Calculated properties

With r²SCAN+rVV10, we obtain for a surface Ir atom (bonded to 9 Ir, and to Cl of the adsorbate; 1.2 Å below the adsorbate-free surface's top heavy atom; one of 3 alike) beside reacted SOCl2 (split into ClOS (on Ir and O) and Cl (on Ir)) on O-covered Ir(111) (0.25 ML, fcc sites, 2×2) (surface coverage 0.98 nm⁻²) (remark: other products may be lower) a minimum Ir–Ir bond length of 2.62 Å, a longest Ir–Ir bond length of 2.77 Å and a r(Ir_surf–Cl_ads) of 2.45 Å.